## In-Ga-Zn oxide (amorphous, 1:2:1 metal atomic ratio), In atom (bonded to 5 O; 2.73 Å from the defect) at an O vacancy holding two H (charge +2; as one H on metal and a hydroxyl; the missing O was bonded to 2 In, 1 Ga and 1 Zn; nearest metals Zn at 2.0 Å, In at 2.2 Å, In at 2.3 Å, Ga at 2.5 Å and In at 3.4 Å)
LAK on r2SCAN geometries results
remark: such values missed their lab check, which had only other elements; a learned potential made the glass
¹¹⁵In C_Q: 91 MHz

## fluorinated monoclinic HfO₂(-111) with 18.3 F per nm², after 4.6 exchanges per nm² of O for 2 F, one impact of a neutral 25 eV Ar atom, target at 0 K, bombarded at normal incidence, line of incidence 0.85 Å from F (2.1 Å below the surface) and 1.61 Å from Hf (2.9 Å below), depth zero at the highest host atom, negative on the vacuum side
r2SCAN molecular dynamics results
remark: one trajectory, not a mean
depth of the projectile at t = 34.7 fs: 1.04 Å
depth of the projectile at t = 39 fs: 1.35 Å
depth of the projectile at t = 62.5 fs: 2.26 Å
depth of the projectile at t = 110.1 fs: 2.35 Å
depth of the projectile at t = 181.9 fs: 0.66 Å
depth of the projectile at t = 223.9 fs: -0.55 Å

## w-AlN, complex of scandium replacing aluminum and hafnium replacing aluminum, charge 0, spin 1/2, about C1 symmetry, nucleus: Al with 4 N at 1.88 to 1.89 Å, 5.32 Å from the atom with the most spin
hybrid DFT (HSE06) results
²⁷Al quadrupolar coupling constant: 1.79 MHz
electric field gradient asymmetry parameter: 0.57
Voronoi atomic spin population ρ: 0.005 electrons
PAW-sphere s spin population of the atom: 0.002 electrons
N_p↑ − N_p↓ in the atom's PAW sphere: 0.002 electrons

## OH-terminated amorphous InGaZnO₄ (6.9 OH nm⁻²), band of the Al-Cl stretch of Cl bonded to Al (one mode per cell) at the reacting site before the step O-AlCl2* + H2O → O-AlCl(OH)* + HCl (earlier: AlCl3 monomer binds at O-H and loses Cl as HCl), lateral cell size 1.2 nm²
r2SCAN+rVV10 results
remark: not checked against measurements; one small patch, and a learned potential made the glass
I_IR per cell (E ⊥ surface): 48 km/mol

## HfC (space group Fm-3m), Ag migration by the vacancy mechanism, on Hf's site, paired with a vacancy of Hf
RPBE on r2SCAN geometries results
remark: the same calculation in r2SCAN missed its lab check; an upper bound; a lower path may be missing
activation energy of diffusion at a fixed vacancy concentration: 3.16 eV

## clean anatase TiO₂(101), Ti atom (bonded to 4 Cl, and to 2 O of the surface) of intact adsorbed TiCl4, θ = 0.86 nm⁻²
HSE06 ΔSCF on r2SCAN+rVV10 geometries results
remark: its lab check passed, but had no case like this; less sure for a transition metal in a compound
Ti 2p3/2 relative binding energy (substrate line set to zero): -0.15 eV

## hexagonal La2O3 (space group P-3m1), vanadium (V, which isn't a vacancy) on La's site, charge +1, spin 1/2, about Cs symmetry
DD-PBE0 on HSE06 geometries results
total lanthanum spin population: 0.01 electrons
total oxygen spin population: 0.05 electrons
total vanadium spin population: 0.94 electrons

## α-cristobalite SiO₂(101) with a single-silanol density of 4.9 nm⁻², band of the antisymmetric deformation of CH3 bonded to Si (6 modes per cell) at the reacting site before the step O-SiMe3* + SiH(NMe2)3 → O-SiH(NMe2)2* + SiMe3(NMe2) (earlier: SiMe3(NMe2) binds at O-H and loses NMe2 as HNMe2), lateral cell size 1.6 nm²
r2SCAN+rVV10 results
remark: not checked against measurements
I_IR per cell (E ⊥ surface): 8.4 km/mol